First-principles data

A Zn atom (bonded to 5 O at 1.94 to 2.49 Å) in InGaZnO4 in a low-density amorphous state at 5.53 g/cm³ (undefected host, quenched structure no. 6) was studied in r2SCAN with semicore states (remark: such values missed their lab check; a learned potential made the glass), where its ⁶⁷Zn NMR quadrupolar coupling parameter C_Q equals -18.0 MHz.